crystal  symmetry  case  functional  remark  result
ordered Sn$_{0.5}$Ge$_{0.5}$S$_{0.5}$Te$_{0.5}$  #160  under +3.38% shear between [1-100] and [0001]  rev-vdW-DF2  doubtful: the gap is so narrow that the bands may be inverted  m$_h$* (harmonic average over directions) 0.100 m₀
corundum-type Rh$_2$O$_3$  -  under biaxial strain of +0.5% in the (10-10) plane  DFT (PBEsol)  -  m$_h$* (harmonic average over directions) 2.170 m₀; energy relative to the unstrained structure 0.449 meV per atom; mean in-plane stress σ$_∥$ (positive = tensile) 1.531 GPa